Calculated properties

harmonic transition-state theory on r2SCAN+rVV10//rev-vdW-DF2 run on Hf(NH₃)Cl₄* dissociation to Hf(NH₃)Cl₃* + Cl* on the HfN(100) surface exposing both Hf and N (remark: the same calculation in rev-vdW-DF2 missed its lab check on barriers) finished: log10(kf/s⁻¹) at 200 °C = 2.4, log10(kf/s⁻¹) at 300 °C = 4.2, log10(kf/s⁻¹) at 400 °C = 5.4, log10(k_rev/s⁻¹) at 300 °C, per site at unit coverages = 9.1
PBEsol run on polar Pca2₁ Hf₀.₅Zr₀.₅O₂ with cation-site Ta and anion-site N fractions of 12.5% and 6.25% respectively, stress-free, one quasi-random Hf14Zr14Ta4O60N4 cell (remark: not checked against measurements) finished: lattice constant a = 5.229 angstrom, lattice constant b = 5.013 angstrom, c-axis length = 5.048 angstrom
HSE06 on r2SCAN geometries run on amorphous indium gallium zinc oxide with an atomic ratio of In:Ga:Zn = 4:1:1, In atom (bonded to 5 O; to 6 O without the defect; 2.52 Å from the defect) at an O vacancy (charge 0; the missing O was bonded to 3 In; nearest metals In at 1.7 Å, In at 2.1 Å, In at 2.5 Å, In at 3.1 Å and In at 3.1 Å) (remark: such values missed their lab check, which had only other elements; a learned potential made the glass; it may ionize in a larger cell) finished: ¹¹⁵In quadrupolar coupling constant C_Q = 108 MHz
r2SCAN+rVV10//rev-vdW-DF2 run on the reaction Si3H8* → SiH3SiH2* + SiH3* on Si-terminated C54-TiSi2(111) precovered with 1.7 C6H6 per nm², 1.82 nm² cell (remark: the same calculation in rev-vdW-DF2 missed its lab check on clean surfaces' barriers; a pose with a barely broken bond is lower; an adsorbed state may be short-lived; it may split as it lands) finished: Ea from the adsorbed reactant = 0.60 eV
HISS run on an O vacancy with added F near the interface of orthorhombic Hf0.5Zr0.5O2(100) on amorphous Al2O3, 0.0 Å into the amorphous Al2O3 from interface 1 (remark: one site in one model; a lower structure may be missing; not checked against measurements) finished: ΔEr of passivation by F₂ gas (ΔEr < 0 exothermic), EF = midgap of orthorhombic Hf₀.₅Zr₀.₅O₂ = -4.51 eV, passivation reaction energy (negative if exothermic) from HF, releasing 1/2 H2 (Fermi level at mid-gap of orthorhombic Hf0.5Zr0.5O2) = -1.47 eV
RPBE//r2SCAN+rVV10 run on bare InAs(111)B-(2×2), reaction Ga(CH3)3(g) → Ga(CH3)2* + CH3* (dissociative adsorption) at two atoms of one trimer (bare As and bare As), 1.92 nm² cell (remark: r2SCAN+rVV10 missed its lab check on barriers) finished: activation barrier relative to the adsorbed state = 1.59 eV, apparent barrier referenced to separated reactants = 1.87 eV, overall reaction barrier, maximum energy rise from any state to a subsequent state = 1.87 eV
r²SCAN run on amorphous gallium zinc oxide with an atomic Ga:Zn ratio of 5:1, H atom (neighbours Ga at 1.59 Å (which has 4 O); nearest O at 2.53 and 2.57 Å) at an O vacancy with one H 2.3 Å away (charge 0; as H on metal; the missing O was bonded to 3 Ga; the metals nearest to the vacant site are Ga at 1.6 Å, Ga at 1.7 Å, Ga at 1.9 Å, Zn at 3.2 Å and Ga at 3.3 Å) (remark: not checked against measurements; a learned potential made the glass; this form is never the stable one in HSE06) finished: one-third of the trace of the ¹H hyperfine tensor = 17.5 MHz, ¹H hyperfine coupling tensor principal component (smallest in magnitude) = 15.4 MHz, intermediate-magnitude principal value of the ¹H hyperfine tensor = 15.4 MHz, principal value of A(¹H) with the largest magnitude = 21.7 MHz
PBE0-D3(BJ)/SMD//B3LYP-D4 run on aqueous cleavage of the Si-O bond of SiH2(SiH3)-OH (a cluster model of silicon) by F⁻, 3 further explicit waters, etchant at 1 mol/L, associative path (remark: this method missed its lab check) finished: ΔG of TS1 for Si-F bond formation at 25 °C with respect to the separate reactants = 51.9 kJ mol⁻¹, Gibbs free energy of the product complex relative to the separated reactants at 25 °C = 86.7 kJ mol⁻¹
r²SCAN run on α-quartz SiO₂, C–Cu complex (C_O–Cuᵢ), net spin 1 μB at charge -2 and 0 μB at charge -3, in a metastable form at charge -2 (remark: one charge is never the lowest (negative U); an unsure charge correction; such energies were too low in their lab check) finished: vertical emission energy for recombination of a conduction band electron with the defect in charge state -2 = 0.49 eV, vertical excitation energy from the defect level to the CBM, initial charge state -3 = 2.50 eV, classical (Franck-Condon) emission energy for radiative hole capture at charge -3 = 4.11 eV, vertical optical transition energy for hole ionization at q = -2 = 6.12 eV
HISS run on GaN, Fe–vacancy complex (Fe_Ga–V_Ga), net spin 3 μB at charge +1 and 2 μB at charge 0 (remark: the spin is unsure; may be a broken-symmetry spin state; such values missed their lab check) finished: FWHM at 0 K of the luminescence from hole capture by a centre of charge 0 = 0.43 eV
binary-encounter-Bethe (BEB) theory on G0W0 levels//ωB97X-D3(BJ) run on gaseous SiCl3(NCO), name: trichloro(isocyanato)silane (remark: not checked against measurements) finished: electron-impact ionisation rate coefficient for Maxwellian electrons at kT = 2 eV = 1.8e-16 m³/s, electron-impact ionisation rate coefficient for Maxwellian electrons at kT = 3 eV = 2.1e-15 m³/s, electron-impact ionisation rate coefficient for Maxwellian electrons at kT = 5 eV = 1.7e-14 m³/s, electron-impact ionisation rate coefficient for Maxwellian electrons at kT = 10 eV = 1e-13 m³/s
one-shot HSE06 on r2SCAN+rVV10 orbitals and geometries run on slab model of the orthorhombic Pca21 HfO₂ (011) surface (free-standing, 8 cation layers), polar axis c, 1×2 cell, with 3 × (OH⁻ added on the positive face and H⁺ added on the negative face) per 74 Å² cell (remark: this method missed its lab check; it may have no barrier to the lower form; sensitive to the arrangement of H; only metastable; the k-mesh can miss a band edge) finished: IE from the bulk valence band edge (P⁺ face) = 7.65 eV, bulk-based ionization potential (IP) of the negative polar face = 7.49 eV
LC-ωPBE-D3(BJ)/SMD//B3LYP-D4 run on aqueous oxidation of the Si-Sb bond of SiH2(OH)-SbH2 (a cluster model of antimony-doped silicon) by H2O2 with NH3, 3 further explicit waters, etchant at 1 mol/L, its parts already together, an alternative to the lowest path found, multistep oxidation (remark: this method missed its lab check) finished: overall free-energy barrier ΔG‡ (25 °C, largest climb from the reactants or any earlier minimum) = 76.1 kJ mol⁻¹
ωB97M-V//ωB97X-D3(BJ) run on gas-phase proton-transfer reaction NiClI + HI → NiI₂ + HCl (remark: this method missed its lab check on transition metals' reaction enthalpies) finished: heat of reaction ΔH at 298 K = -16.7 kJ mol⁻¹, ΔrG(100 °C, 1 bar) = -13.8 kJ mol⁻¹, ΔrG(200 °C, 1 bar) = -12.9 kJ mol⁻¹, ΔrG(300 °C, 1 bar) = -12.0 kJ mol⁻¹, ΔrG(400 °C, 1 bar) = -11.1 kJ mol⁻¹
ωB97M-V//ωB97X-D3(BJ) run on gas-phase reaction CoCp(CO)2 + Si(OH)(OSiH3)3 → Co(OH)(CO)2 + Si(OSiH3)3(cyclo[CHCHCHCHCH]), second reactant: a molecular model of a lone silanol; surface modeled: silica (remark: not checked against measurements; another of the model's groups binds in the highest saddle, which may lie too low) finished: Δ‡H at 298 K (singlet PES, referenced to separated reactants) = 250.0 kJ mol⁻¹
PBEsol ΔSCF on r2SCAN+rVV10 geometries run on pristine rhodium (111) substrate, Cl atom (bonded to Nb, and to 2 Rh of the surface; one of 2 alike) of intact adsorbed NbCl5, coverage 1.01 per nm² (remark: not checked against measurements; at best metastable, as a reacted form is lower) finished: ΔEB(Cl 2p3/2) + Φ(adsorbate-free surface), relative to the average over 5 Cl bonded to Nb in gaseous NbCl₅ = -1.84 eV